DFT results

Formula; Space group; Functional; Remark; Result
HgCdO2; C2/m; r²SCAN shifted to the HSE06 gap; -; "refractive index in the long-wavelength limit 2.20; electronic part of the relative permittivity (εel) 4.85; n(589 nm) 2.33; optical anisotropy Δn in the long-wavelength limit 0.353; birefringence Δn at 589 nm 0.397; direct absorption onset at α = 1 μm⁻¹ 2.55 eV"
KZr2Se6; Immm; r²SCAN+rVV10; -; "interband ε2 at 3 eV 4.1; interband ε2 at 5 eV 8.8"
MgZrV2O6; P1; r²SCAN+U; -; average volume per atom 10.8 Å^3/atom
Y2NiSn2; C2/m; r2SCAN; -; N(EF) including spin-orbit coupling 0.61 per eV per atom
CaFeCoGe2; I-4m2; r2SCAN; -; "average Ca Bader charge 1.40 e; average Fe Bader charge 0.17 e; average Co Bader charge -0.16 e; average Ge Bader charge -0.70 e"
LaAgZn3; P63/mmc; r2SCAN; -; formation energy per atom -0.25 eV per atom
La3Rh3Ga8; C2/m; r2SCAN; -; "width of the photon-energy range with hyperbolic dispersion 0.00 eV; average imaginary part of the interband relative permittivity (800–2500 nm) 38"
Y4ScAl5; P4/mmm; r2SCAN; metallic, and in good metals electrons carry most of the heat; "B/G ratio 1.81; speed of longitudinal sound waves 5.48 km/s; vt 3.09 km/s; average sound velocity 3.44 km/s; Debye temp. 363 K; κph,min 0.81 W/m-K"
ScPd2Si; Cmcm; r2SCAN; -; "interband ε2 at 3 eV 13; interband ε2 at 5 eV 7.2"
Ba2PdH4; Pnma; HSE06; -; calculated Eg 2.35 eV
Ir2FeGa; Fm-3m; r2SCAN; -; "dNN(Ir–Fe) 2.61 Å; dNN(Ir–Ga) 2.61 Å"
Sr3Al2N4; Pnna; r²SCAN shifted to the HSE06 gap; -; "refractive index in the long-wavelength limit 2.19; electronic part of the relative permittivity (εel) 4.81; n(589 nm) 2.28; optical anisotropy Δn in the long-wavelength limit 0.014; birefringence Δn at 589 nm 0.018; Abbe no. 17"
Ti5Nb2; C2/c; r2SCAN; -; "average Ti Bader charge 0.42 e; average Nb Bader charge -1.05 e"
NaLuO2; R-3m; HSE06; -; "calculated minimum direct band gap 5.59 eV; calculated Eg^SOC 5.55 eV; calculated SOC-corrected minimum direct gap 5.55 eV"
La4Mn3TiO12; P-1; r²SCAN+U; -; electron effective mass m* 0.89 m_0
LaPt4Bi12; Im-3; r²SCAN+rVV10; -; "6s-projected electron count per Bi site in the occupied bands 1.9; normalized first moment of the occupied Bi 6s projected density of states about EF -11.09 eV; 6p-projected electron count per Bi site in the occupied bands 3.1; normalized first moment of the occupied Bi 6p projected density of states about EF -3.13 eV"